Formula; Symmetry; System; Method; Maximum host-atom displacement [angstrom]
Nb5Te4; I4/m; neutral H interstitial, 27-atom cell; GGA-PBEsol; 0.167
Hf2GeSiO8; I-4, #82; neutral O vacancy (next to 1 Si), 24-atom supercell; GGA-PBE; 0.206
Al; Fm-3m; neutral O interstitial, 27-atom cell; GGA-PBE; 0.135
PtRh; P4/mmm, #123; neutral interstitial B atom, 32-atom supercell; GGA-PBE; 0.120
TiZrPb2O6; Pm, #6; neutral Ti self-interstitial, 30-atom supercell; r²SCAN; 0.867
GaInN2; P-4m2, #115; neutral interstitial H atom, 32-atom supercell; GGA-PBE; 0.189
Cd2AsP3; C2, #5; neutral P self-interstitial, 24-atom supercell; GGA-PBEsol; 1.757
AlGaN2; P3m1, #156; neutral Ga self-interstitial, 32-atom supercell; GGA-PBEsol; 0.789
Si3Ge2Sn; Imm2, #44; neutral interstitial H atom, 30-atom supercell; GGA-PBEsol; 0.551
Ru2B3; P63/mmc; neutral B interstitial, 40-atom cell; GGA-PBE; 0.059
Pd6GeSi2; P3, #143; neutral interstitial N atom, 27-atom supercell; GGA-PBE; 0.393
Ga4Al2P5N; C2; neutral Ga interstitial, 36-atom cell; r²SCAN; 0.244
Al2GaBNP3; Amm2; neutral Ga vacancy, 32-atom cell; GGA-PBEsol; 0.518
Cu3Au-type Ir3Hf; -; neutral interstitial O atom, 32-atom supercell; r²SCAN; 0.145
HfTiCN; R3m, #160; neutral N self-interstitial, 28-atom supercell; GGA-PBE; 0.222
CuO; P42/mmc, #131; neutral interstitial H atom, 32-atom supercell; GGA-PBEsol; 0.984
NbSSe; P3m1, #156; neutral interstitial Cu atom, 36-atom supercell; PBE+D3(BJ); 0.286
PbSi4Ge5; I-4, #82; neutral interstitial O atom, 30-atom supercell; GGA-PBEsol; 0.472
R8 Ge; R-3; neutral H interstitial, under +1% of biaxial strain in the (0001) plane, 32-atom cell; GGA-PBE; 0.474
SnTaS4; P2/m, #10; neutral Sn self-interstitial, 24-atom supercell; PBE+D3(BJ); 0.552
Zr3HfO8; Amm2, #38; neutral O vacancy (site 4 of 6), 24-atom supercell; GGA-PBEsol; 0.086
alpha-AlCaF5; -; neutral interstitial O atom, 28-atom supercell; GGA-PBE; 1.325
Ag3Ca3P2As; P3, #143; neutral Ag self-interstitial, 27-atom supercell; GGA-PBEsol; 1.100
Ti3CN2; P-3m1, #164; neutral C self-interstitial, 24-atom supercell; GGA-PBEsol; 0.599
ScN; I4/mmm; neutral H interstitial, under +1.6% of biaxial strain in the (001) plane, 32-atom cell; GGA-PBEsol; 0.137
cubic BaCl2; Fm-3m, #225; neutral Cl self-interstitial, 24-atom supercell; GGA-PBE; 0.093
rock salt NaF; Fm-3m, #225; neutral interstitial Li atom, 32-atom supercell; GGA-PBEsol; 0.339
MgCdZnO3; P3m1; neutral Li interstitial, 24-atom cell; GGA-PBE; 0.381
BaCoF4; Cmc21; neutral Cu interstitial, 24-atom cell; GGA-PBE; 1.233
TiN; -; neutral interstitial H atom, 32-atom supercell; GGA-PBE; 0.179
IrReHf2; Fm-3m, #225; neutral interstitial O atom, 32-atom supercell; GGA-PBEsol; 0.376
Au6Cs4S5; P31m, #157; neutral Cs self-interstitial, 30-atom supercell; GGA-PBEsol; 1.449